DFT results

Formula & Case & Functional & Bond length B-N (the shortest at the defect) [Å] & Net spin moment [μB] \\
\hline
GaN (gallium nitride) & defect pair of Mg at the Ga position and B at the Ga position, charge state -1, C1 symmetry & r2SCAN & 1.593 & 0 \\